Within RPBE, a threefold-coordinated C atom (Si_3≡C•) near the interface of SiO2 on polar 4H-SiC faces (0.8 Å into the 4H-SiC from interface 2, the C face, (000-1), of 4H-SiC against SiO2, total charge 0, reaction: C-H + H′2 → C-H′ + HH′) (remark: one path at one site in one model; the same calculation in HSE06 missed its lab check) is found to have a ΔE‡ (forward) of 3.55 eV, a reverse activation energy of 3.37 eV and a ΔE_rxn of 0.18 eV.

a near-interface Si dangling bond with three O neighbours in SiO2/Si(110) (model 2) (within non-crystalline SiO2, 3.5 Å from interface no. 1) was studied in HISS (remark: one site in one model; not converged with the cell's size; the same calculation in HSE06 missed its lab check), where its (+1/0) charge transition level above the Si VBM equals 0.90 eV.

Antimony at the zinc position (Sb_Zn) in wurtzite zinc oxide (#186) (charge +2, spin 1/2, about C3v symmetry, nucleus: Zn with 4 O at 1.93 to 2.11 Å, 3.31 Å from the atom with the most spin, mean of 3 alike) was studied in r2SCAN on HSE06 geometries (remark: this charge is never the stable one), where its ⁶⁷Zn quadrupolar coupling constant CQ equals 25.6 MHz and its local spin population from Voronoi analysis equals 0.003 electrons.

An O atom (bonded to 2 In, 1 Ga and 1 Zn; 3.97 Å from the defect) at interstitial H (charge +1; as a hydroxyl; nearest metals Zn at 2.4 Å, Zn at 2.6 Å, In at 2.7 Å, In at 2.9 Å and Zn at 3.0 Å) in In-Ga-Zn oxide (amorphous, 5:1:6 metal atomic ratio) was studied in HSE06 on r2SCAN geometries (remark: such values missed their lab check; a learned potential made the glass), where its ¹⁷O quadrupolar coupling constant C_Q equals -2.46 MHz.

Within CCSD(T)//ωB97X-D3(BJ), the gas-phase dissociation MoF3Cl → MoF3 + Cl (remark: not checked against measurements) is found to have a 0 K bond dissociation energy of 3.21 eV.

The removal of one surface atom as Ru(g) on N-adsorbed RuAl(110) (θ = 1.0 N/nm², initially adsorbate-free surface) (1.00 nm² supercell) was studied in r2SCAN+rVV10 (remark: not checked against measurements; an upper bound; r2SCAN+rVV10's magnetism here may be an artefact), where its ΔE_removal at the most favorable site found, with any ligands drawn from the surface equals 8.21 eV.

Ta on Pt's site in free-standing monolayer 1T-PtSe2 was studied in hybrid DFT (HSE06) (remark: such sites, shapes and spins missed their lab check), where its d(Ta–Se) to the nearest neighbour at q = -1 equals 2.45 Å and its atomic charge of Ta by Bader partitioning, total charge -1 equals 1.82 e.

Within r2SCAN-D4//PBE0-D3(BJ), the gas-phase reaction Lu(NMe2)3 → LuH(NMe2)2 + MeN=CH2 (remark: not checked against measurements; the saddle lies below the separated products) is found to have a one-step enthalpic barrier at 298 K of 86.2 kJ/mol.

A Si atom (bonded to 2 Cl, and to N of the surface) of intact adsorbed SiCl2 on Si3N4(0001) (β phase, NH2: 6.0 nm⁻², NH: 6.0 nm⁻²) (coverage = 0.67/nm2) was studied in HSE06 ΔSCF on r2SCAN+rVV10 geometries (remark: its lab check passed, but had no case like this; at best metastable, as a reacted form is lower), where its Si 2p3/2 core ionization energy (relative to the vacuum level of the surface with no adsorbate, calibrated using one experimental peak) equals 105.35 eV and its ΔBE(Si 2p3/2) vs. the substrate peak equals 0.68 eV.

Within r2SCAN on r2SCAN+rVV10 geometries, the reaction Si-N + HF → Si-F + H-N of one molecule with one Si-N bond in hydrogenated amorphous silicon carbon nitride (SiCN:H) with 21 at.% H (model composition Si46N32C26H28) (mean of representative bonds, n = 2) (remark: the same calculation in r2SCAN+rVV10 missed its lab check on reaction energies; the glass is a bond-switching model; this glass's gap and easiest reactions may be those of defects; many such bonds gave no path; at some sites the attacked bond doesn't fully break) is found to have a reaction energy relative to the gas-phase molecule and the pristine glass (negative = exothermic) of 0.42 eV.

[TiO(C2H3O2)2(H2O)2] dissolved in water (distorted pentagonal bipyramidal, singlet, ligand bound by 4 carboxyl O; ligand, in any protonation state: acetate) was studied in ωB97M-V/SMD//B3LYP-D4 with no outer waters, where its HOMO level equals -10.967 eV, its ε_LUMO (orbital may be diffuse) equals 0.659 eV, its implicit-solvent free energy of solvation equals -149.1 kJ/mol and its electric dipole moment equals 12.57 D.

out-diffusion of oxygen at the (111) face of palladium (1.7 oxygen atoms per square nanometer, reaching the best surface site from the best buried site no deeper than 2.15 Å) was studied in BEEF-vdW + harmonic transition-state theory on rescaled rev-vdW-DF2 geometries and vibrations, where its log₁₀(k/s⁻¹) at 200 °C equals 10.5, its log₁₀(k/s⁻¹) at 300 °C equals 11.0 and its log₁₀(k/s⁻¹) at 400 °C equals 11.3.

N on O's site in amorphous InGaZnO4 (at an O site originally bonded to Ga at 1.89 Å, Zn at 1.95 Å, In at 2.12 Å) was studied in HSE06 (relaxed in HSE06) (remark: a learned potential made the glass; not checked against measurements, and a related check on crystals missed; one site in one model; includes a lasting rearrangement of the glass), where its donor ionization energy (+/0) equals 0.96 eV, its (+/−) thermodynamic transition level above the valence band edge equals 1.49 eV and its (+/0) thermodynamic transition level above the valence band edge equals 1.49 eV.

Within ωB97M-V//PBE0-D3(BJ), the gas-phase reaction TaF4(NHtBu) → TaF4(NH2) + Me2C=CH2 (remark: not checked against measurements) is found to have a one-step enthalpic barrier at 298 K of 227.4 kJ/mol, a one-step Gibbs energy of the transition state relative to the reactants at 298 K and 1 bar of 220 kJ/mol, a one-step Gibbs energy of the transition state relative to the reactants at 500 K and 1 bar of 216 kJ/mol and a one-step Gibbs energy of the transition state relative to the reactants at 700 K and 1 bar of 212 kJ/mol.

Al randomly substituted for Hf in HfN (hafnium nitride) (#225) (12.0 defects per 100 lattice sites, i.e. 24% of the Hf sublattice, static lattice, directionally averaged) was studied in PBEsol + Kubo-Greenwood (remark: not checked against measurements), where its residual resistivity ρ0 equals 71.1 micro-ohm cm and its specific residual resistivity of the defects ρ0/c equals 5.9 μΩ cm per % of sites.

The reaction MoOCl4 → MoOCl3* + Cl* at a full inhibitor layer of ethanol (bound by EtOH → C2H5O* + ½ H2; 5.9 per nm²) on bare Mo(110) (1.54 nm² cell) was studied in rev-vdW-DF2//r2SCAN+rVV10 (remark: not checked against measurements; a product has no bond to the surface, and might desorb; the inhibitors move aside, over an unknown barrier), where its energy change of reaction from isolated reactants to adsorbed products equals -2.71 eV.

An O atom (neighbours Ga at 1.83 Å (which has 4 O), Zn at 1.89 Å (4 O), In at 2.05 Å (5 O)) in amorphous In-Ga-Zn oxide (In:Ga:Zn = 1:2:1) (defect-free, quenched sample 2, 1 eV broadening, energy scale calibrated to ZnO's measured peak) was studied in LAK with a full core hole on r2SCAN geometries (remark: not checked against measurements; a learned potential made the glass), where its absolute height of the 1st of 4 peaks in the oxygen K-edge absorption spectrum equals 0.47 Mb, its O K-edge XANES peak height (absolute cross section, 2nd of 4 peaks) equals 0.97 Mb, its maximum cross-section of the 3rd of 4 peaks in the O K-edge absorption spectrum equals 0.89 Mb and its O K-edge NEXAFS peak height (absolute cross section, 4th of 4 peaks) equals 0.48 Mb.

N2/H/Si0.5Ge0.5(100)-(2×1) with 1 ML H, i.e. one H per surface dimer atom (molecular adsorption, coverage 0.82 nm⁻²) was studied in r2SCAN+rVV10 (remark: one random arrangement of the alloy), where its shortest non-bonded adsorbate N to surface Ge distance equals 3.69 Å and its maximum adsorption-induced N–N bond length change equals 0.001 Å.

Mg-substituted wurtzite ZnO (50% cation-site substitution) (Zn24Mg24O48 SQS (one configuration), (0001) film strained biaxially by +1%, homogeneous +P to -P or reverse switching through the layered hexagonal structure) was studied in r2SCAN+rVV10 (remark: not checked against measurements), where its transition-state energy for polarization switching, relative to the initial polar state equals 115.0 meV per formula unit and its total energy change on polarization reversal with the dopant configuration frozen equals 0.0 meV per formula unit.

Interstitial Si in PdSi (Pnma) was studied in RPBE (remark: the same calculation in r2SCAN missed its lab check on diffusion in compounds; its lowest form is Si on Pd's site plus Pd interstitial; a lower path may exist), where its migration barrier along the a axis equals 0.91 eV, its Ea for diffusion ∥ a, including the formation energy, stoichiometric material at 300 °C equals 3.12 eV and its activation energy for a-axis migration, measured from the lowest-lying metastable configuration on the path equals 0.34 eV.

Within transition-state theory on optB88-vdW//r2SCAN+rVV10, the reaction HfCp(OMe)3 → C8H13HfO3* + H* (by C-H scission; HfCp(OMe)3 = (cyclopentadienyl)trimethoxohafnium) at a full inhibitor layer of acetic acid (bound by AcOH → C2H3O2* + ½ H2; 7.6 per nm²), less one molecule per cell, on bare Ru(0001) (1.57 nm² cell, gas at 10 Pa) (remark: not checked against measurements; assumes that the H is carried off; with estimated vibrations) is found to have a log10(net TOF / s⁻¹) at 150 °C, without competing reactions of -14.4, a log10(net TOF / s⁻¹) at 250 °C, without competing reactions of -12.9 and a log10(net TOF / s⁻¹) at 350 °C, without competing reactions of -11.8.

TlAu5K3 (#74) (r2SCAN-optimized geometry with lattice parameters a < c < b) was studied in LAK + Boltzmann transport with a constant mean free path (remark: the same calculation in r2SCAN missed its lab check), where its apparent carrier density 1/(e·abs(⟨RH⟩)) at 295 K equals 0.578 ×10²² cm⁻³ and its carrier Hall mobility normalised to a mean free path of 1 nm at 295 K equals 2.82 cm²/Vs.

Within DFT (LDA), wurtzite AlN:La with 8.33% cation substitution and La columns running along the c axis (Al44La4N48 supercell, zero stress) is found to have a c-axis longitudinal speed of sound under open-circuit conditions of 10.14 km/s.

Within DFT (r2SCAN), one Ga atom incorporated in the a-SiC:H network with 42% H (mean over the most stable site of each cell) (remark: not checked against measurements; the glass is a bond-switching model) is found to have a (+/0) thermodynamic transition level above the valence band edge of 1.15 eV.

Within r2SCAN+rVV10, the reaction GeH3C4H9(g) → GeH2C4H9* + H* (dissociative adsorption) at the two atoms of one dimer (bare Si and bare Si) on otherwise H-covered Si(001)-2×1 (2.36 nm² cell) (remark: its k-points omit Γ, so the gap may be too wide) is found to have a highest occupied level of the slab relative to the vacuum level before the reaction of -5.15 eV and a position of the initial slab's lowest empty electronic state relative to E_vac of -3.98 eV.

ZnI2* on Cu(111) was studied in detailed balance with unit sticking on rev-vdW-DF2 (remark: this method missed its lab check on binding energies; an adsorbate has partly split; close to its periodic image, so may depend on the cell's size; some starts fell apart, so it may be short-lived), where its log10 k_des(200 °C) in s⁻¹ equals -4.0, its log10 k_des(300 °C) in s⁻¹ equals -0.6 and its log10 k_des(400 °C) in s⁻¹ equals 1.7.

a rearranged form of bare β-Ga2O3(010), after adsorbing 7.3 H per nm² (1.37 nm² cell) was studied in RPBE//r2SCAN+rVV10 (remark: a rebuilt layer, which a real surface needn't reach), where its change in vacuum level on surface modification, aligned to the potential in the slab interior equals -1.52 eV.

Within PBE0-D3(BJ)/SMD//B3LYP-D4 with no outer waters, the aqueous conversion of [HfBr(OH)3(H2O)2] (distorted octahedral, singlet) to [HfBr(OH)3(H2O)3] (pentagonal bipyramidal, singlet) (balanced by liquid water) (remark: not checked against measurements) is found to have a standard Gibbs free energy change at 25 °C of 33.5 kJ/mol.

Within harmonic transition-state theory on r2SCAN+rVV10//rev-vdW-DF2, the reaction CH3C(CH)OH* → CH3C(CH)O* + H* on Al/Rh-terminated RhAl(110) (remark: the same calculation in rev-vdW-DF2 missed its lab check on barriers) is found to have a log10 kf(200 °C) in s⁻¹ of 9.4, a log10 kf(300 °C) in s⁻¹ of 10.1, a log10 kf(400 °C) in s⁻¹ of 10.6 and a log10 of the reverse rate constant in s⁻¹ at 300 °C, per site at unit coverages of 2.0.

gaseous ZrCl(NH2) (name: amidochlorozirconium) was studied in B2GP-PLYP-D3(BJ)//ωB97X-D3(BJ) (remark: not checked against measurements), where its vertical electron detachment energy of the anion equals 1.00 eV.

the gas-phase dissociative electron attachment e⁻ + Ti(NMe2)(OH)2 → Ti(NMe2)(OH) + OH⁻ was studied in CCSD(T)//ωB97X-D3(BJ) (remark: not checked against measurements), where its thermodynamic energy threshold E_thr at 0 K equals 3.69 eV.

Within DFT (r2SCAN), interstitial Cu in amorphous La2Hf2O7 (for q = 0, averaged over cells with only the lowest-energy site of each counted) (remark: a learned potential made the glass; charge or spin leaves the guest in some cells) is found to have a Bader charge of Cu of 0.38 e and a net spin moment of 1 μ_B.